First-principles data

r2SCAN+rVV10 predicts that monoclinic PbCd₂Br₆ in C2/m, monoclinic has a hole effective mass along the c axis of 0.65 m₀, a hole effective mass along the b axis of 2.1 m₀ and an effective hole mass m_h along the reciprocal axis a* of 28 m₀. r2SCAN+rVV10 predicts that orthorhombic GaSI in Pca2₁, orthorhombic has a hole effective mass along the c axis of 1.8 m₀, an effective mass of holes in the a direction of 2.0 m₀ and a hole effective mass along the b axis of 13 m₀. r2SCAN+rVV10 gives trigonal In₂HfF₆ in P3̄m1, trigonal a m* of holes parallel to the (001) plane of 3.6 m₀ and a hole effective mass along the c axis of 11 m₀. r2SCAN+rVV10 gives Mg4MnSe5 in I-4 a m* of holes parallel to the (001) plane of 2.1 m₀ and a hole effective mass along the c axis of 3.7 m₀. r2SCAN+rVV10 predicts that orthorhombic iodine has a hole effective mass along the c axis of 0.18 m₀, a hole effective mass along the b axis of 0.49 m₀ and an effective mass of holes in the a direction of 3.2 m₀. DFT-r2SCAN predicts that orthorhombic CuBSeS in I2₁2₁2₁, orthorhombic has a hole effective mass along the c axis of 0.82 m₀, an effective mass of holes in the a direction of 0.85 m₀ and a hole effective mass along the b axis of 0.97 m₀. DFT-r2SCAN predicts that rhombohedral Mg₃IO₆ in R3̄, rhombohedral has a m* of holes parallel to the (001) plane of 8.1 m₀ and a hole effective mass along the c axis of 13 m₀. r2SCAN+U gives Ca2CrO4 in Pna21 a hole effective mass along the c axis of 5.1 m₀. DFT-r2SCAN gives triclinic Li₂SrIrF₈ in P1̄, triclinic a hole mass 15° off the c-axis of 24 m₀ and a m* of holes at 15° from the normal to (100) of 30 m₀. DFT-r2SCAN predicts that tetragonal K₂SrPuF₈ in I4̄m2, tetragonal has a hole effective mass along the c axis of 19 m₀. r2SCAN+rVV10 predicts that Fr2Te5 in C2/m has a hole effective mass along the b axis of 0.29 m₀, a hole mass 10° off the ab-plane normal of 0.51 m₀ and a hole effective mass m_h* at 10° from [100] of 1.1 m₀. DFT-r2SCAN gives Ag7Nb(SO4)6 in R-3 a m* of holes parallel to the (001) plane of 8.0 m₀ and a hole effective mass along the c axis of 8.3 m₀. DFT-r2SCAN gives orthorhombic K₅SbO₄F₂ in Amm2, orthorhombic an effective mass of holes in the a direction of 3.9 m₀ and a hole effective mass along the b axis of 45 m₀. DFT-r2SCAN gives rhombohedral Al₃Sn(BO₃)₄ in R32, rhombohedral a m* of holes parallel to the (001) plane of 7.8 m₀ and a hole effective mass along the c axis of 9.9 m₀. r2SCAN+rVV10 gives tetragonal Ba₄Zr₃S₁₀ in I4/mmm, tetragonal a m* of holes parallel to the (001) plane of 1.6 m₀ and a hole effective mass along the c axis of 2.2 m₀. DFT-r2SCAN predicts that trigonal Ba₃Hf₂ZrO₉ in P3̄m1, trigonal has a m* of holes parallel to the (001) plane of 2.1 m₀ and a hole effective mass along the c axis of 2.1 m₀.